DFT results

Task: estimate the r²SCAN result for CaMg4Ga2 (space group Cmmm).
Answer: cell volume per atom 22.7 Å3/atom

Task: estimate the r²SCAN result for Sc4CP (space group C2/c).
Answer: Sc 3d electron count per atom (filled states) 1.8, normalized first moment of the occupied Sc 3d projected density of states about EF -1.77 eV, C 2p electron count per atom (filled states) 3.5, normalized first moment of the occupied C 2p projected density of states about EF -2.44 eV, P 3p electron count per atom (filled states) 4.1 and normalized first moment of the occupied P 3p projected density of states about EF -3.29 eV

Task: estimate the r²SCAN result for PtAu₂Zn₇ intermetallic (space group P3m1).
Answer: first-neighbor distance r(Pt–Zn) 2.49 Å, first-neighbor distance r(Au–Zn) 2.54 Å and nearest-neighbour Zn–Zn distance 2.59 Å

Q: What does r²SCAN give for the barium erbium fluoride BaErF₅ (space group C2/c)?
A: The CBM effective mass is 0.71 mₑ.

Q: What does r2SCAN+rVV10 give for Rb₂HfBr₂Cl₄ (space group I4/mmm)?
A: The CBM effective mass is 1.70 mₑ.

Task: estimate the r2SCAN+U result for the calcium copper vanadium oxide CaCuV₂O₇ (space group P2/c).
Answer: average Bader volume of Ca 12.1 Å3, average Bader volume of Cu 11.6 Å3, average Bader volume of V 7.5 Å3 and average Bader volume of O 16.1 Å3

Q: What does r²SCAN give for the rubidium thallium copper fluoride Rb₂TlCuF₆ (space group Fm3̄m)?
A: The E_form is -2.35 eV atom⁻¹.

Q: What does r2SCAN+U give for Na₅Cu₃HAs₄O₁₆ (space group P1̄)?
A: The net spin moment is 0.00 Bohr magnetons per atom.

Task: estimate the r²SCAN result for the 119Sn Mössbauer spectrum of ScAgSn intermetallic (space group P6₃mc).
Answer: Sn isomer shift relative to CaSnO₃ or SnO₂ 1.66 mm/s, Sn quadrupole splitting -0.50 mm/s, EFG Vzz (Sn) 6.06 ×10²¹ V/m² and EFG asymmetry parameter η at the Sn site 0.00

Task: estimate the r²SCAN result for VRu₂Zn intermetallic (space group P4/mmm).
Answer: first-neighbor distance r(V–Ru) 2.56 Å and first-neighbor distance r(Ru–Zn) 2.61 Å

Task: estimate the r²SCAN result for CmS₂ (space group P2₁/c).
Answer: E_form -1.91 eV atom⁻¹

Q: What does r2SCAN+rVV10 shifted to the HSE06 gap give for the palladium platinum bromide PdPtBr₆ (space group P3̄1m)?
A: The ordinary index no at 589 nm (E ⊥ c) is 2.19 and the nc(589 nm) is 3.10.

Q: What does r2SCAN+U give for the calcium manganese protactinium oxide Ca₂MnPaO₆ (space group P2₁/c)?
A: The net spin moment is 0.00 Bohr magnetons per atom.

Task: estimate the r²SCAN result for Ca₂YAu₂ intermetallic (space group P4/mbm).
Answer: reflectivity at 450 nm 61 %, reflectivity at 550 nm 66 %, reflectivity at 633 nm 66 % and reflectivity at 650 nm 67 %

Q: What does r2SCAN+rVV10 give for RbKTe2 (space group P-62m)?
A: The EFG Vzz (Rb) is 0.32 ×10²¹ V/m², the EFG asymmetry parameter η at the Rb site is 0.71, the absolute value of eQV_zz/h at the rubidium nucleus is 1.02 MHz, the position of the highest-frequency peak in the rubidium NQR spectrum is 0.551 MHz, the EFG Vzz (K) is -0.028 ×10²¹ V/m² and the EFG asymmetry parameter η at the K site is 0.79.

Q: What does r²SCAN give for SrNi3As2 (space group C2/m) (remark: metallic, and in good metals electrons carry most of the heat)?
A: The Pugh's ratio B/G is 2.46, the speed of sound (longitudinal) is 4.22 km/s, the transverse acoustic velocity is 2.17 km/s, the vm is 2.43 km/s, the characteristic Debye temperature Θ is 283 K and the amorphous limit of the lattice thermal conductivity is 0.73 W/(m·K).

Task: estimate the r²SCAN result for NaCm(SO₄)₂ (space group P1̄).
Answer: cell volume per atom 12.7 Å3/atom

Task: estimate the r2SCAN+U+rVV10 shifted to the HSE06 gap result for the gallium vanadium chloride Ga₂VCl₈ (space group C2/c).
Answer: index of refraction for 589 nm light polarized perpendicular to the bc-plane 1.78, b-axis refractive index at 589 nm 1.81 and nc(589 nm) 1.83

Q: What does HSE give for CaCr(PO₄)₂ (space group P3̄)?
A: The computed minimum direct band gap is 1.98 eV.

Task: estimate the r²SCAN result for Sc₂ZrAl₆ intermetallic (space group P6/mmm) (remark: metallic, and in good metals electrons carry most of the heat).
Answer: electronic thermal conductivity from the Wiedemann–Franz law at 300 K 51 W/(m·K), Pugh's ratio B/G 1.26, speed of sound (longitudinal) 7.61 km/s, transverse acoustic velocity 4.73 km/s, vm 5.21 km/s, characteristic Debye temperature Θ 591 K and amorphous limit of the lattice thermal conductivity 1.4 W/(m·K)

Task: estimate the r2SCAN+U result for RbFe(CO3)2 (space group R-3).
Answer: first-neighbor distance r(C–O) 1.28 Å, first-neighbor distance r(Fe–O) 2.02 Å and first-neighbor distance r(Rb–O) 2.86 Å

Q: What does r²SCAN give for Y3Mg3CuGe2 (space group P-62m)?
A: The plasma frequency is 1.36 eV, the root-mean-square Fermi velocity is 2.92 ×10⁵ m/s, the resistivity–mean free path product (ρλ) is 87.1 ×10⁻¹⁶ Ω m², the min. plasma freq. is 0.98 eV, the maximum plasma frequency is 1.90 eV and the ρ0λ along the best axis is 49.4 ×10⁻¹⁶ Ω m².

Task: estimate the r2SCAN+rVV10 result for the thallium tantalum selenide Tl₅TaSe₆ (space group C2/m).
Answer: volume-normalized absorption cross section of a small nanosphere in water (400–700 nm) 14 μm²/μm³ and volume-normalized absorption cross section of a small nanosphere in water (700–1350 nm) 8.1 μm²/μm³

Q: What does r2SCAN+rVV10 shifted to the HSE06 gap give for Cs₃SiS₃ (space group C2/m)?
A: The long-wavelength index of refraction is 1.96, the high-frequency relative permittivity is 3.83, the index of refraction n for 589 nm light is 2.02, the long-wavelength Δn is 0.033, the birefringence (λ = 589 nm) is 0.034 and the νd is 19.